Simulation summary

With PET-OMat-S (machine-learned potential), we obtain for Se replacing Zn (SeZn) in zinc oxide ZnO (1/18 substitution) a substitution energy of 4.3 eV.
With HSE06, we obtain for Hf replacing Zr (HfZr) (14-fold site) in Zr6Ru5Pd intermetallic (space group C2/m, #12) (1/12 substitution) a density of states within about 0.4 eV of the Fermi level of 0.430 states/eV per atom.
Calculations on Ge replacing Si (GeSi) in N4SiSnZn2 (space group Pmn21, #31) (1/4 substitution) with SevenNet-0 (machine-learned potential) yield a substitution energy of 2.3 eV.
With r²SCAN, we obtain for S3Se2Sn6 (space group C2, #5) a density of states within about 0.4 eV of the Fermi level of 0.272 states/eV per atom.
Calculations on Nb substituting for Mg in MgAl2O4 (space group Cmcm) (1 in 10) with HSE06 yield a calculated widest gap near the Fermi level of 4.692 eV, a calculated gap between filled and empty levels of 1.588 eV, a net spin moment of the cell of 1 μB and a largest spin moment on one atom of 0.594 μB.
With r²SCAN, we obtain for In3AlGa3P2As5 (space group Cm) a bulk modulus of 69 GPa.
With GGA-PBEsol, we obtain for HfZrSbAs (space group P-3m1) a volume of 21 Å³ per atom.
With SG4, we obtain for AsB5N4 (space group I-4m2, #119) a volume of 7 Å³ per atom.
Calculations on a (100)-oriented surface of hafnium vanadium oxide HfVO4 (space group C2/m, #12) (12.1-Å-thick slab) with HSE06 yield a net magnetic moment of 0.2 μB per atom.
With HISS, we obtain for the (100) Cd2MgS2Se surface (space group Imm2, #44) (6.2-Å-thick slab) an electron affinity of 3.5 eV.
With TM, we obtain for Sr replacing La (SrLa) in LaNi2Al3 intermetallic (space group P6/mmm, #191) (1/9 substitution) a density of states within about 0.4 eV of the Fermi level of 0.658 states/eV per atom.
With r²SCAN, we obtain for neutral interstitial Rb (Rb_i) in rubidium telluride Rb2Te5 (space group C2/m, #12) (calculated in a cell of 28 atoms) a largest shift of a host atom of 2.470 Å.
Calculations on As2CdCoMgO8 (space group P1, #1) with r²SCAN (remark: doubtful) yield a hole mass (harmonic mean over directions) of 5.250 m_e.
Calculations on V substituting for Bi in rhombohedral Bi2Se3 (space group R-3m) (1 in 14) with r²SCAN yield a net spin moment of the cell of 2 μB.
Calculations on PtS4Se2Sn2 (space group Cm, #8) with rev-vdW-DF2 (remark: doubtful) yield a hole mass (harmonic mean over directions) of 0.676 m_e.
Calculations on MnNiSe3 (space group R-3) with rMS-RPBEl yield a net magnetic moment of 0.5 μB per atom.